First-principles data

[r2SCAN+rVV10] single copper adatom on Al(111) whose surface layer is a quarter Ag (remark: not checked against measurements; the added element's arrangement is assumed): hopping barrier along the easiest diffusion direction = 0.274 eV, surface exchange barrier = 0.489 eV
[r2SCAN+rVV10] Mn/Ti(0001) (single adatom) (remark: this method missed its lab check on barriers; functionals disagree on its spin): hopping barrier along the easiest diffusion direction = 0.076 eV